Simulation summary

Calculations on LaCu2As2 in P-3m1, No. 164 with DFT-HSE06 yield a calculated band gap of 0.00 eV.